Calculated properties

compound  system  theory  remark  electric field in the film perpendicular to the interfaces (positive in the polarisation direction) [MV/cm]
(001)-oriented polar orthorhombic HfO2 (space group Pca2_1) between short-circuited (111)-oriented silver electrodes  thickness 8 cation planes, fcc-Ag strained in plane to the ferroelectric, atomically sharp interfaces, monodomain, polarization with respect to the cubic fluorite phase  RPBE on r2SCAN+rVV10 geometries  not checked against measurements  -0.2